## gadolinium oxyselenide (P$\bar{3}$m1), at 600 kelvin
r2SCAN meta-GGA results
median MFP of heat-carrying phonons: 20 nm
median group speed of heat-conducting phonon modes: 2.4 km/s
median phonon lifetime (heat-carrying modes): 8.9 ps